First-principles data

Sn_Si substitutional defect at the (011) twin boundary in C54-type TiSi2, one solute atom per 1.13 nm², substituted for Si lying 1.1 Å from the boundary plane, a and c taken as the shortest and longest axes; r2SCAN (remark: not checked against measurements); ΔE_seg from a substitutional site in bulk TiSi2 (negative = attractive): 0.22 eV